DFT results

- K<sub>2</sub>Na<sub>2</sub>Mg<sub>3</sub>ZnP<sub>4</sub> (Fmm2): RS-DDH calculated bandgap energy 2.21 eV